Simulation summary

| formula | space group | theory | remark | result |
|---|---|---|---|---|
| Rb2PdF5 | P4/mmm, No. 123 | SevenNet-l3i5 (machine-learned potential) | without LO-TO splitting | top zone-centre optical mode 483 cm^-1 |
| K4Pd2Te3Se | Cm, No. 8 | DFT-r2SCAN | - | V/N 31.4 A^3/atom |
| Zr4AlAsN2 | P-6m2, No. 187 | DFT-PBEsol | - | DOS near EF (about ±0.2 eV) 0.332 states/eV per atom; Hill-averaged shear modulus GH 102.5 GPa; Hill-averaged Young's modulus 253.6 GPa; elastic tensor component C11 272.3 GPa; elastic tensor component C12 92.79 GPa; elastic tensor component C13 108.1 GPa |
| HgPbF6 | R-3, No. 148 | DFT-r2SCAN | - | formation energy from the elements -1.90 eV/atom |
| Y2VAsO8 | I-4m2, No. 119 | mBEEF | - | V/N 13.4 A^3/atom |
| CuAsTe | P-3m1, No. 164 | DFT-HSE06 | - | lowest ω_opt(Γ) (< 0 if imaginary) 39.87 cm^-1 |
| Ir2ZnGa | Fm-3m, No. 225 | DFT (LDA) | - | DOS near EF (about ±0.2 eV) 0.234 states/eV per atom; average band velocity magnitude at EF 9.882 10⁵ m/s |
| Ga5N2P3 | R3m | PET-MAD-S 1.6 (machine-learned potential) | - | compression modulus 108 GPa |